Task: estimate the r2SCAN result for GaAlO3 (gallium aluminum oxide) (space group R-3).
Answer: min. optical phonon freq. at Γ (imag. as negative) 183.4 cm⁻¹, average κ_L at room temperature 16.06 W/m-K, 300 K lattice thermal conductivity (LTC) transverse to the c axis 15.28 W/m-K, phonon thermal conductivity along the c-axis at room temperature 17.60 W/m-K and isotropic average of the lattice thermal conductivity tensor at room temperature in the absence of isotopic disorder 16.18 W/m-K